Computed values

crystal, symmetry, case, method, surface energy [J/m²]
Ag2HgGeTe4, "I-4, No. 82", (110) slab, r2SCAN+rVV10, 0.4